Simulation summary

formula & case & functional & remark & ¹⁷O NMR quadrupolar coupling parameter C_Q [MHz] \\
\hline
InGaZnO$_{4}$ (amorphous, quench rate = 270 K/ps) & O atom (bonded to 1 In, 2 Ga and 1 Zn at 1.85 to 2.34 Å), defect-free, quenched sample 5 & r2SCAN with semicore states & such values missed their lab check; a learned potential made the glass & 3.63 \\